In the lab, COS (F0_2, R3m) at ambient pressure shows a = 6.21, c = 5.87 Å (below 135 K). When COS (R3m, #160) (under 0.5 GPa pressure) is calculated with HSE06+D3, the lattice constant a is 6.149 Å, the lattice constant c is 5.797 Å, the density is 1.577 g/cm³, the mean distance to the nearest neighbour is 1.290 Å, the shortest distance from C to its first shell of neighbours is 1.161 Å and the longest distance from C to its first shell of neighbours is 1.161 Å.
We ran HSE06 hybrid DFT on Ti3Pd4Si4 (Immm) and found that its density of states within about 0.4 eV of the Fermi level is 0.303 states/eV per atom.
When CuLi2SbS4 (Pc, #7) (-1% (001) biaxial strain) is calculated with TASK, the calculated smallest direct gap is 1.594 eV.
When TaCo2 (Fd-3m) (-1.5% uniaxial strain along [111]) is calculated with DFT (PBEsol), the density of states within about 0.2 eV of the Fermi level is 1.399 states/eV per atom, the spin polarisation near the Fermi level is -15.96 %, the largest spin moment on one atom is 0.351 μB, the energy relative to the unstrained cell is 3.578 meV/atom and the uniaxial stress, positive in tension is -6.251 GPa.
We ran DFT (PBEsol) on Fe2MnSiGe (Pmm2, #25) and found that its formation energy is -0.25 eV per atom.
We ran PET-OMat-S (machine-learned potential) on Sn4Zn2Se5Te (P3m1) and found that its formation energy is -0.39 eV per atom.
We ran OFR2 on Pt3PdV6Ta6 (R3, #146) and found that its density of states within about 0.4 eV of the Fermi level is 1.152 states/eV per atom.
When Ni5CoFe4Mn2 (Pmm2, #25) is calculated with DFT (PBEsol), the lattice constant a is 2.449 Å, the lattice constant b is 3.516 Å, the lattice constant c is 14.73 Å, the density is 8.978 g/cm³ and the mean distance to the nearest neighbour is 2.429 Å.